Computed values

gas-phase electron-impact dissociative ionization e + WF2 → WF⁺ + F + 2e / PBE0-D3(BJ)//ωB97X-D3(BJ) (remark: not checked against measurements; a ground state's spin is unsure) / thermochemical onset at 0 K 14.10 eV
gas-phase electron-impact dissociative ionization e + C2HF → C2H⁺ + F + 2e, parent molecule: fluoroacetylene / CCSD(T)//ωB97X-D3(BJ) / thermochemical onset at 0 K 17.11 eV
the gas-phase dissociative electron attachment e⁻ + SnCl(OH) → SnCl⁻ + OH / PBE0-D3(BJ)//ωB97X-D3(BJ) (remark: not checked against measurements) / thermochemical onset at 0 K 2.50 eV
the gas-phase dissociative ionization e⁻ + MoH(CO)3 → Mo(CO)3 + H⁺ + 2 e⁻ / CCSD(T)//ωB97X-D3(BJ) (remark: not checked against measurements) / thermochemical onset at 0 K 15.26 eV
the gas-phase dissociative electron attachment e⁻ + Ga(OAc) → Ga + OAc⁻ / B2GP-PLYP-D3(BJ)//ωB97X-D3(BJ) (remark: not checked against measurements) / thermochemical onset at 0 K 1.56 eV
gas-phase dissociative electron attachment e⁻ + AlMe2(NMe2) → AlMe2 + NMe2⁻ / r2SCAN-D4//ωB97X-D3(BJ) (remark: not checked against measurements) / thermochemical onset at 0 K 3.38 eV
ion-pair production in the gas phase (e + MgHCl → MgH⁺ + Cl⁻ + e) / ωB97M-V//ωB97X-D3(BJ) (remark: not checked against measurements) / thermochemical onset at 0 K 8.22 eV
gas-phase ion-pair formation e⁻ + MgEt(OH) → Mg(OH)⁻ + C2H5⁺ + e⁻ / B2GP-PLYP-D3(BJ)//ωB97X-D3(BJ) (remark: not checked against measurements) / thermochemical onset at 0 K 9.38 eV
the gas-phase dissociative ionization e⁻ + SiHClI → SiHCl⁺ + I + 2 e⁻ / CCSD(T)//ωB97X-D3(BJ) (remark: not checked against measurements) / thermochemical onset at 0 K 10.98 eV
the gas-phase dissociative electron attachment e⁻ + SF4Cl → SF3Cl + F⁻ / CCSD(T)//ωB97X-D3(BJ) (remark: not checked against measurements) / thermochemical onset at 0 K -1.53 eV
gas-phase ion-pair formation e⁻ + GeCl2(NMe3) → GeCl2⁻ + NMe3⁺ + e⁻ / B2GP-PLYP-D3(BJ)//ωB97X-D3(BJ) (remark: not checked against measurements) / thermochemical onset at 0 K 7.52 eV
dissociative ionization of gaseous In(SH)3 by electron impact to give In(SH)2 + SH⁺ + 2 e⁻ / r2SCAN-D4//ωB97X-D3(BJ) (remark: not checked against measurements) / thermochemical onset at 0 K 13.31 eV